First-principles data

We ran r²SCAN on an O atom (neighbours In at 2.09 Å (which has 5 O), In at 2.14 Å (5 O), In at 2.22 Å (5 O), In at 2.32 Å (5 O); 2.66 Å from the defect) at an O vacancy (charge +2; the missing O was bonded to 3 In; nearest metals In at 2.3 Å, In at 2.5 Å, In at 2.7 Å, Ga at 3.2 Å and Ga at 3.6 Å) in amorphous InGaZnO4 with a low mass density of 4.75 g cm⁻³ (remark: not checked against measurements; a learned potential made the glass; without the cell's charged background, about 0.2 eV higher per unit of positive charge; with the core hole its sign may differ) and found that its initial-state O 1s binding-energy shift (relative to its element's mean in the defect-free film) is 0.87 eV and its initial-state O 1s binding-energy shift (relative to the same atom without the defect) is 0.96 eV.